{"compound": "InPd₅Se", "space_group": "P4/mmm, tetragonal", "method": "r2SCAN meta-GGA", "r2SCAN electron-phonon resistivity at room temperature in the lowest-resistivity direction [micro-ohm cm]": 26.28, "resistivity anisotropy ρ_max/ρ_min (r2SCAN)": 1.4, "phonon-limited electrical resistivity at 77 K from the Ziman formula [micro-ohm cm]": 6.03, "r2SCAN phonon-limited TCR at room temperature [% per K]": 0.351, "Drude mean free time of electrons at room temperature from the r2SCAN functional [fs]": 13.0, "r2SCAN plasma frequency [eV]": 3.40}
{"compound": "AlCo₂Sc", "space_group": "Fm3̄m, cubic", "method": "r2SCAN meta-GGA", "remark": "the magnetic order is undecided", "maximum atomic magnetic moment μ_max [μ_B]": 0.64, "saturation magnetization [T]": 0.00, "modulus of the electron spin polarization P(EF) [%]": 0.0, "min(E_non-FM) − EFM [meV per magnetic atom]": -1}
{"compound": "Au₅MgPr₂Zn₂", "space_group": "R3̄m, rhombohedral", "method": "r2SCAN meta-GGA", "formation energy from the elements [eV per atom]": -0.63}
{"compound": "B₂O₁₂W₃", "space_group": "P31m, trigonal", "method": "r2SCAN meta-GGA", "net spin moment [μB/atom]": 0.00}
{"compound": "MoTi", "space_group": "Fd3̄m, cubic", "method": "anisotropic Eliashberg theory in PBEsol", "superconducting critical temperature Tc (anisotropic Migdal–Eliashberg) [K]": 13.0, "experimental value": "Ti0.5Mo0.5 (alloy, β, Im-3m): superconducting temperature 1.8 K (polycrystal, quenched from 1100 °C, magnetic)"}
{"compound": "Cu₂Li₂S₄Zr", "space_group": "C2/m, monoclinic", "method": "r2SCAN meta-GGA", "static k value": 30.5}
{"compound": "LuO₂Rb", "space_group": "P6₃/mmc, hexagonal", "system": "temperature: 300", "method": "Boltzmann equation in PET-MAD (on a structure that the potential relaxed and DFT didn't)", "mean LTC at room temperature (phonon Boltzmann equation, machine-learned force field) [W m-1 K-1]": 9.70, "largest principal value of the lattice thermal conductivity tensor at room temperature (machine learning interatomic potential, phonon BTE) [W m-1 K-1]": 12.10, "LTC in the most thermally resistive direction at room temperature from the phonon Boltzmann equation with MLIP force constants [W m-1 K-1]": 4.90, "anisotropy factor κ_lat(max)/κ_lat(min) at room temperature from the BTE with MLIP force constants": 2.48, "average isotopically pure lattice thermal conductivity at room temperature (BTE, machine-learning potential) [W m-1 K-1]": 9.80, "average phonon linewidth as a percentage of frequency at room temperature from a BTE calculation with a machine learning potential (MLP) [%]": 1.9}
{"compound": "BiO₃Sb", "space_group": "P2₁/c, monoclinic", "method": "GGA-PBEsol", "net spin moment [μB/atom]": 0.00}